HISS run on V_Si near SiO2/4H-SiC on the polar (0001) and (000-1) faces, in 4H-SiC, 3.8 Å from C-face SiO2/4H-SiC(000-1) interface 2, site coordinated by 4 C (remark: one site in one model; the defect moves or rebonds away from this site; the same calculation in HSE06 missed its lab check) finished: effective correlation energy U_eff at charge state +1 = 0.80 eV, effective correlation energy U_eff at charge state 0 = -0.14 eV, effective correlation energy U_eff at charge state -1 = 0.79 eV
r²SCAN run on O vacancy close to the Si(110)/SiO2 interface, z = 0.6 Å into a-SiO2 (z = 0 at interface 2), bonding neighbors: 2 Si (remark: one site in one model; not converged with the cell's size; the same calculation in HSE06 missed its lab check) finished: effective correlation energy U_eff at charge state +1 = -2.51 eV
DD-PBE0 run on O-site N dopant in a-InGaZnO4 (3 K/ps quench), oxygen site, original nearest neighbors: Zn 1.99 Å, In 2.03 Å, In 2.05 Å (remark: a learned potential made the glass; not checked against measurements, and a related check on crystals missed; a single hole may be bound too weakly; one site in one model) finished: effective U of the defect = 0.36 eV
r²SCAN run on one N atom replacing one O atom in amorphous Ga-Zn oxide (Ga:Zn atomic ratio 1:2), O site, original bond lengths 1.87 Å (Ga) and 1.99, 2.20, 2.21 Å (Zn) (remark: a learned potential made the glass; not checked against measurements, and a related check on crystals missed; a single hole may be bound too weakly; one site in one model; the holes would rather be in the valence band) finished: effective U of the defect = 0.96 eV
HSE06 run on self-trapped holes (a peroxide at charge +2) in amorphous In-Ga-Zn oxide (In:Ga:Zn = 3:1:2), on atoms within a few Å of an O site at the top of the valence band, originally bonded to Zn at 1.95 Å, Zn at 2.00 Å, In at 2.08 Å, Zn at 2.39 Å (remark: a learned potential made the glass; not checked against measurements, and a related check on crystals missed; a single hole may be bound too weakly; one site in one model) finished: effective U of the defect = -1.54 eV
HSE06 run on O vacancy near the interface of orthorhombic Hf0.5Zr0.5O2(100) on amorphous SiO2, 0.3 Å into the orthorhombic Hf0.5Zr0.5O2 from interface 1, at a site bonded to 1 Hf + 1 Si + 1 Zr (remark: one site in one model; this method missed its lab check) finished: effective correlation energy U_eff at charge state +1 = -1.57 eV, effective correlation energy U_eff at charge state 0 = 1.95 eV, effective correlation energy U_eff at charge state -1 = 0.03 eV
HSE06 run on interstitial oxygen in amorphous indium zinc oxide (In:Zn = 1:3), site whose q = 0 optimized structure is a peroxide, cation distances 1.95 Å (Zn) and 2.21 Å (In) for one O, 1.95 and 2.06 Å (both Zn) for the other (remark: a learned potential made the glass; not checked against measurements, and a related check on crystals missed; a single hole may be bound too weakly; one site in one model; includes a lasting rearrangement of the glass) finished: effective U of the defect = -1.60 eV
HISS run on O vacancy near the interface of monoclinic HfO2(001) on amorphous SiO2, z = 4.6 Å into a-SiO2 (z = 0 at interface 2), bonding neighbors: 2 Si (remark: one site in one model; not converged with the cell's size; the same calculation in HSE06 missed its lab check) finished: effective correlation energy U_eff at charge state +1 = -1.00 eV